[rev-vdW-DF2] WVS2Se2 [P3m1]: magnetic moment per atom = 0.13 μB/atom